Hg2BiBr (R3m), on the lattice of Hg2BiCl by DFT-PBE => mean nearest-neighbor separation 2.905 Å, mean bond length between the Br site and its 4 nearest neighbours 3.124 Å